DFT results

Task: estimate the SevenNet-0 (machine-learned potential) result for Cu5Ni5La2 (Amm2).
Answer: formation enthalpy -0.25 eV/atom

Task: estimate the SevenNet-0 (machine-learned potential) result for CdZn5S6 (P3m1).
Answer: formation enthalpy -0.76 eV/atom

Task: estimate the LDA result for CoFeTaSc (P4mm) (remark: doubtful: it includes the strain energy of another functional's geometry).
Answer: formation enthalpy -0.28 eV/atom

Task: estimate the MS2 result for BaPbS2O6 (P21/m) (remark: doubtful: it includes the strain energy of another functional's geometry).
Answer: formation enthalpy -1.72 eV/atom

Task: estimate the PBEsol result for pyrite-type SnO2 (Pa-3).
Answer: formation enthalpy -1.70 eV/atom
In the lab, SnO2 (tetragonal, P42/mnm) shows a formation enthalpy of -2.01 eV/atom (293 K).

Q: What does SevenNet-l3i5 (machine-learned potential) give for PbCdSSe (I-4m2)?
A: The formation enthalpy is -0.51 eV/atom.

Task: estimate the MACE-MPA-0 (machine-learned potential) result for Cd2CaC3N6 (C2/m).
Answer: formation enthalpy -0.34 eV/atom

Q: What does PBEsol give for Co2LaB2 (I4/mmm)?
A: The formation enthalpy is -0.52 eV/atom.

Task: estimate the PBEsol result for Zn8Cd2Te5SSe4 (Pm) (remark: doubtful: it includes the strain energy of another functional's geometry).
Answer: formation enthalpy -0.45 eV/atom

Task: estimate the PBEsol result for Ga5AlN4P2 (P3m1) (remark: doubtful: it includes the strain energy of another functional's geometry).
Answer: formation enthalpy -0.42 eV/atom

Task: estimate the LDA result for YScSiO5 (C2) (remark: doubtful: it includes the strain energy of another functional's geometry).
Answer: formation enthalpy -3.72 eV/atom

Task: estimate the PBEsol result for Cd2SiGeAs4 (I-4).
Answer: formation enthalpy -0.08 eV/atom

Task: estimate the AM05 result for Pb3SnSe4 (Pm-3m).
Answer: formation enthalpy -0.50 eV/atom

Q: What does r2SCAN give for Ag2SbPS6 (Cm)?
A: The formation enthalpy is -0.17 eV/atom.

Q: What does MACE-MPA-0+D3(BJ) (machine-learned potential) give for SiGeN2O (P2_1)?
A: The formation enthalpy is -1.25 eV/atom.

Q: What does PBEsol give for Al6GaYIn4N12 (P1)?
A: The formation enthalpy is -0.84 eV/atom.

Q: What does PET-OMat-S (machine-learned potential) give for W2SSe2Te (Cm) (remark: doubtful: it includes the strain energy of another functional's geometry)?
A: The formation enthalpy is -0.47 eV/atom.

Q: What does PBE give for Nb2Mo2HfC5 (Imm2)?
A: The formation enthalpy is -0.41 eV/atom.

Q: What does SevenNet-0+D3(BJ) (machine-learned potential) give for Bi2Sb2SeTe5 (C2/m)?
A: The formation enthalpy is -0.23 eV/atom.

Q: What does PET-OMat-S (machine-learned potential) give for Fe6Sn3SiGe2 (P3m1)?
A: The formation enthalpy is -0.04 eV/atom.

Task: estimate the PBEsol result for Zr2PbCaO6 (Pmm2).
Answer: formation enthalpy -2.93 eV/atom

Q: What does PBE give for magnesium silicon nitride (R-3m) (remark: doubtful: it includes the strain energy of another functional's geometry)?
A: The formation enthalpy is -0.84 eV/atom.

Task: estimate the LDA result for orthorhombic nickel monogermanide (remark: doubtful: it includes the strain energy of another functional's geometry).
Answer: formation enthalpy -0.36 eV/atom

Task: estimate the PBEsol result for Au3Na (Fm-3m).
Answer: formation enthalpy -0.10 eV/atom